Compound	Symmetry	Functional	net magnetic moment μ [μB/atom]
trigonal NaSnBr3	P31c, No. 159	r2SCAN+rVV10	0.0
orthorhombic Zn2(SeO3)Cl2	Pccn, No. 56	r2SCAN+rVV10	0.0
monoclinic Sr2GeSe4	P21, No. 4	r2SCAN+rVV10	0.0
hexagonal MoBe2C2	P63/mmc, No. 194	DFT (r2SCAN)	0.0